Simulation summary

* YZrZnCd [I4/mmm]: PBEsol volume 21.3 Å³/atom
* orthorhombic LuSc2InN4 [Pmmm]: PET-OMat-S (machine-learned potential) volume 12.4 Å³/atom
* orthorhombic ordered In0.8Al0.2As0.6Sb0.4 [Imm2]: PET-OMat-S (machine-learned potential) (remark: without LO-TO splitting) highest zone-center phonon frequency 312 cm-1
* Mo3W2Ru [P4/mmm]: HSE06 calculated band gap 0.00 eV
* trigonal Ca2CoO3 [P-3m1]: r2SCAN+rVV10 (remark: doubtful: the run may have ended in a false, metastable or unconverged electronic or spin state) density of states within about 0.2 eV of the Fermi level 0.847 states/eV per atom, spin polarisation near the Fermi level -100 %
* rhombohedral Ga2Al3N3P2 [R3m], under 7.5 GPa pressure: SevenNet-0 (machine-learned potential) (remark: doubtful: it relaxed to a cell whose proportions differ from the given one's by over 8%) volume 13.2 Å³/atom
* triclinic ScAsSSe3 [P1]: AM05 volume 26.2 Å³/atom
* monoclinic ordered Ba0.5Sr1.5MgSb1.5As0.5 [Cm]: HSE06 formation energy -1.09 eV/atom